Simulation summary

LuMgV2O6 (P1, triclinic) by r2SCAN+U fit to orders, mean field -> TC^MFA (total-energy mapping) 161 K
KNiCrF6 (F-43m, cubic), transition: Curie by r2SCAN fit to orders, mean field -> TC^MFA (total-energy mapping) 173 K